DFT results

BaTiO3 (perovskite), epitaxial (001) film, in-plane biaxial strain of +1%, orthorhombic Amm2, pseudocubic a ≤ b by PBEsol (remark: the same calculation in r2SCAN+rVV10 missed its lab check; the cell is polar, so this may be a frozen ferroelectric's response; r2SCAN+rVV10 missed a lab check of how strain shifts anatase's soft mode) => soft-mode frequency along a 158 cm-1, soft-mode frequency along b 158 cm-1, soft-mode frequency along c 51 cm-1, soft-mode share of the ionic permittivity along a 0.20, soft-mode share of the ionic permittivity along b 0.20, soft-mode share of the ionic permittivity along c 1
TiO2 in its rutile form, epitaxial (001) film, +3% misfit strain, I-4 phase, ideal rutile frame with a ≤ b by r2SCAN+rVV10 (remark: this method missed its lab check; r2SCAN+rVV10 missed a lab check of how strain shifts anatase's soft mode; undoped rutile TiO2 comes out much too soft) => soft-mode frequency along a 114 cm-1, soft-mode frequency along b 114 cm-1, soft-mode frequency along c 145 cm-1, soft-mode share of the ionic permittivity along a 0.52, soft-mode share of the ionic permittivity along b 0.52, soft-mode share of the ionic permittivity along c 0.93
perovskite (BaTiO3)_8 containing 4 substitutional Zr at Ti positions, unstressed Cc phase, one quasi-random configuration, a ≤ b ≤ c in the pseudocubic frame by PBEsol (remark: the same calculation in r2SCAN+rVV10 missed its lab check; the cell is polar, so this may be a frozen ferroelectric's response) => soft-mode frequency along a 107 cm-1, soft-mode frequency along b 101 cm-1, soft-mode frequency along c 101 cm-1, soft-mode share of the ionic permittivity along a 0.55, soft-mode share of the ionic permittivity along b 0.30, soft-mode share of the ionic permittivity along c 0.30
TiO2 (anatase, 8 f.u.) with Sc on 2 of the Ti sites and F on 2 of the O sites, lowest-energy configuration found, relaxed to zero stress, space group C2/m, parent anatase axes with a ≤ b by PBEsol (remark: the same calculation in r2SCAN+rVV10 missed its lab check) => soft-mode frequency along a 76 cm-1, soft-mode frequency along b 142 cm-1, soft-mode frequency along c 141 cm-1, soft-mode share of the ionic permittivity along a 0.12, soft-mode share of the ionic permittivity along b 0.27, soft-mode share of the ionic permittivity along c 0.11
TiO2 in the rutile structure with Al on 2 of the Ti sites and 1 O site left vacant in 16 formula units, lowest arrangement found, (101) film strained 50% of the way to the lattice of IrO2, space group Cm, the ideal rutile cell's axes by r2SCAN+rVV10 (remark: this method missed its lab check; the rutile cell can't hold a distortion that may lower it; functionals give different space groups; for one orientation of the dopants; the cell is polar, so this may be a frozen ferroelectric's response; r2SCAN+rVV10 missed a lab check of how strain shifts anatase's soft mode; undoped rutile TiO2 comes out much too soft) => soft-mode frequency along a 82 cm-1, soft-mode frequency along b 82 cm-1, soft-mode frequency along c 39 cm-1, soft-mode share of the ionic permittivity along a 0.45, soft-mode share of the ionic permittivity along b 0.42, soft-mode share of the ionic permittivity along c 0.79
perovskite SrHfO3 with 1 Mg for Hf and 2 La for Sr in 8 formula units, lowest arrangement found, stress-free, space group P1, pseudocubic axes a ≤ b ≤ c by LDA (remark: the same calculation in r2SCAN+rVV10 missed its lab check) => soft-mode frequency along a 140 cm-1, soft-mode frequency along b 151 cm-1, soft-mode frequency along c 232 cm-1, soft-mode share of the ionic permittivity along a 0.11, soft-mode share of the ionic permittivity along b 0.11, soft-mode share of the ionic permittivity along c 0.08
SrTiO3 (perovskite), (110) film clamped to the lattice of BaSnO3, space group Cc, pseudocubic axes a ≤ b by PBEsol (remark: the same calculation in r2SCAN+rVV10 missed its lab check; the cell is polar, so this may be a frozen ferroelectric's response; r2SCAN+rVV10 missed a lab check of how strain shifts anatase's soft mode; omits the quantum motion that keeps real SrTiO3 non-polar) => soft-mode frequency along a 94 cm-1, soft-mode frequency along b 94 cm-1, soft-mode frequency along c 94 cm-1, soft-mode share of the ionic permittivity along a 0.26, soft-mode share of the ionic permittivity along b 0.26, soft-mode share of the ionic permittivity along c 0.40
TiO2 in the rutile structure with Al on 2 of the Ti sites and 1 O site left vacant in 16 formula units, (101) film with 50% of its lattice mismatch to SnO2 taken up as strain, most stable arrangement identified, space group P1, axes as in ideal rutile by PBEsol (remark: the same calculation in r2SCAN+rVV10 missed its lab check; the rutile cell can't hold a distortion that may lower it; for one orientation of the dopants; the cell is polar, so this may be a frozen ferroelectric's response; r2SCAN+rVV10 missed a lab check of how strain shifts anatase's soft mode; undoped rutile TiO2 comes out much too soft) => soft-mode frequency along a 77 cm-1, soft-mode frequency along b 77 cm-1, soft-mode frequency along c 86 cm-1, soft-mode share of the ionic permittivity along a 0.29, soft-mode share of the ionic permittivity along b 0.29, soft-mode share of the ionic permittivity along c 0.16